r²SCAN predicts that Sc3Mg (#194) has a L* of 77, an a* value of -4, a color parameter b* of 0.00 and a C* of 4. r²SCAN predicts that Hf4Rh5Pt (#12) has a L* of 76, an a* value of -1, a color parameter b* of 4 and a C* of 4.